According to ωB97M-V//ωB97X-D3(BJ), the gas-phase dissociation Zr(NEt2)4⁻ → Zr(NEt2)3 + NEt2⁻ (remark: not checked against measurements; more diffuse functions might bind the anion more; the ion is at best metastable) has a fragmentation energy at 0 K of 2.90 eV.
According to r2SCAN, an In atom (neighbours O at 2.12, 2.15, 2.21, 2.27, 2.29 and 2.38 Å; nearest metal In at 3.39 Å; 5.1 Å from the defect) at an O vacancy (charge +1; the missing O was bonded to 2 Ga and 1 Zn; nearest metals Ga at 1.8 Å, Ga at 1.9 Å, Zn at 2.1 Å, Ga at 3.2 Å and In at 3.5 Å) in amorphous In-Ga-Zn oxide (In:Ga:Zn = 10:1:1) (remark: a learned potential made the glass; it may ionize in a larger cell; this form is never the stable one in HSE06) has a spin-up minus spin-down s-electron count in the atomic PAW sphere of 0.004 electrons, a n_p↑ − n_p↓ within the atomic PAW sphere of 0.001 electrons and a d spin density integrated over the atom's PAW sphere of 0.000 electrons.
According to rev-vdW-DF2, Ti(N(CH3)2)3Cp adsorbed on Si/Ti-terminated C54-TiSi2(131) (axes a < b < c) (remark: this method missed its lab check; some starts fell apart, so it may be short-lived) has a formation energy relative to gas-phase Ti(N(CH3)2)3Cp of -2.07 eV and a formation energy w.r.t. Ti(s) + CH4(g) + NH3(g) + H2(g) of 7.29 eV.
At the CCSD(T)//ωB97X-D3(BJ) level, the gas-phase dissociative electron attachment e⁻ + RuOF → RuO⁻ + F (remark: not checked against measurements; some of this molecule's thresholds have a large triples correction; a ground state's spin is unsure) shows a thermochemical reaction threshold ΔE(0 K) of 3.39 eV.
At the ωB97M-V//PBE0-D3(BJ) level, the gas-phase reaction Ru(thd)3 → Ru(thd)2 + thd (thd: 2,2,6,6-tetramethyl-3,5-heptanedionato) (remark: not checked against measurements) shows a bond strength as the dissociation enthalpy at T = 298 K of 347.4 kJ/mol, a reaction free energy at 298 K and 1 bar of 273 kJ/mol, a reaction free energy at 500 K and 1 bar of 221 kJ/mol and a reaction free energy at 700 K and 1 bar of 170 kJ/mol.
At the r2SCAN ΔSCF level, a Zn atom (neighbours O at 1.94, 2.02, 2.02 and 2.03 Å; nearest metal In at 3.08 Å) in amorphous 3:2:1 indium-gallium-zinc oxide (pristine structure from quench run 1) (remark: not checked against measurements; a learned potential made the glass) shows a Zn 2p BE shift vs. mean Zn BE of the defect-free film of 0.05 eV.
According to r2SCAN+rVV10, an N atom (bonded to O and Co, and to Si and Co of the surface) of intact adsorbed Co(CO)3(NO) on (111)-oriented CoSi2 with a bare surface ending in the atomic planes Si, Co, Si (adsorbed at an areal density of 0.91/nm²) (remark: at best metastable, as a reacted form is lower) has a bond distance R(N–O) of 1.44 Å, a bond distance R(N–Co) of 1.92 Å, a N–Si bond length to the surface of 1.87 Å, a N–Co bond length to the surface of 1.88 Å and a height above the topmost non-hydrogen atom of the adsorbate-free surface of 1.1 Å.
According to LAK, Ni3B (Pnma, #62) (r²SCAN geometry, c < a < b setting) has a (ρ₀λ)_a, constant mean free path of 16.0 ×10⁻¹⁶ Ω m², a ρ₀λ product along b (constant mean free path approximation) of 8.54 ×10⁻¹⁶ Ω m², a product of bulk resistivity and electron mean free path for current along c, with constant mean free path of 9.63 ×10⁻¹⁶ Ω m² and a resistivity × mean free path (constant MFP, based on direction-averaged conductivity) of 10.6 ×10⁻¹⁶ Ω m².
At the r2SCAN level, an O atom (bonded to 1 In and 2 Zn; 3.49 Å from the defect) at interstitial H (charge +1; as a hydroxyl; nearest metals In at 2.4 Å, In at 2.6 Å, Zn at 2.8 Å, Zn at 2.8 Å and Ga at 2.8 Å) in amorphous InGaZnO4 quenched at 270 K/ps (remark: such values missed their lab check; a learned potential made the glass) shows a NQCC C_Q for ¹⁷O of 2.54 MHz and a η_Q of 0.47.
According to ωB97M(2)//PBE0-D3(BJ), the gas-phase reaction Ba(NEtMe)2 → BaH(NEtMe) + MeN=CHMe (remark: not checked against measurements) has a heat of reaction at 298 K (ΔH, negative if exothermic) of 155.7 kJ/mol.
At the HSE06 on r2SCAN geometries level, an La atom inserted into amorphous SiO2 (net charge +1, mean of the cells) (remark: the same calculation in r2SCAN missed its lab check; a learned potential made the glass; a lower path may be missing; an electronic state is unsure; a saddle is unconfirmed) shows an energy barrier to migrate 10 Å from the most stable site of 2.94 eV.
According to r2SCAN, an In atom (bonded to 5 O; 3.86 Å from the defect) at interstitial H (charge +1; as a hydroxyl; nearest metals Zn at 2.3 Å, Ga at 2.5 Å, Zn at 2.5 Å, In at 2.6 Å and Zn at 2.9 Å) in amorphous In-Ga-Zn oxide (In:Ga:Zn = 1:1:4) (remark: such values missed their lab check, which had only other elements; a learned potential made the glass; includes a lasting rearrangement of the glass) has a C_Q(¹¹⁵In) of 123 MHz and a η_Q of 0.70.
According to RPBE//r2SCAN+rVV10, the removal of one surface atom as CH3(g) on H/diamond(100), coverage 23.7 H nm⁻², adsorbed on the clean 2×1 reconstruction with symmetric dimers (simulation cell with a 1.01 nm² cross-section parallel to the surface) (remark: not checked against measurements; a rebuilt layer, which a real surface needn't reach; an upper bound; r2SCAN+rVV10's magnetism here may be an artefact) has an energy cost of removal at the easiest site found, with any ligands abstracted from the surface of 3.40 eV.
At the dielectric-dependent range-separated hybrid r2SCAN level, hafnium ad-atom on a single freestanding sheet of 2H-phase MoS2 (remark: the same atoms are lower as another defect; such values missed their lab check) shows a (+2/+1) CTL above the VBM of 0.38 eV, a (+2/+1) CTL below the CBM of 2.37 eV, a (+2/+1) charge transition level relative to the vacuum level of -6.28 eV, a (+1/0) CTL above the VBM of 1.54 eV, a (+1/0) CTL below the CBM of 1.21 eV and a (+1/0) charge transition level relative to the vacuum level of -5.11 eV.
At the transition-state theory on rev-vdW-DF2//r2SCAN+rVV10 level, bis(ethylcyclopentadienyl)ruthenium adsorbed on a full inhibitor layer of 1,2,4-triazole (bound by triazole + NH2* → C2H2N3* + NH3; 3.4 per nm²), less one molecule per cell, on amorphous Si3N4 with 4.3 NH2 and 4.3 NH per nm² (1.16 nm² cell) (remark: not checked against measurements; one patch of a glass that a learned potential made; the slab has a lower form; with estimated vibrations) shows an Arrhenius activation energy of molecular desorption at 250 °C of 0.85 eV, a lg(k_des/s⁻¹), molecular desorption, T = 150 °C of 8.1, a lg(k_des/s⁻¹), molecular desorption, T = 250 °C of 10.1 and a lg(k_des/s⁻¹), molecular desorption, T = 350 °C of 11.4.
According to LDA on r2SCAN+rVV10 geometries, a short-circuited Cu(001)/wurtzite AlN(0001)/Cu(001) capacitor (idealized single-domain stack with sharp interfaces, film of 8 cation planes, its in-plane lattice imposed on cubic close-packed Cu) (remark: the same calculation in r2SCAN+rVV10 missed its lab check; the electrode is strained by up to 6.4%; includes any change in the interface's bonding) has a Δφ_Bn on switching P from pointing toward the electrode to pointing away from it of 0.84 eV.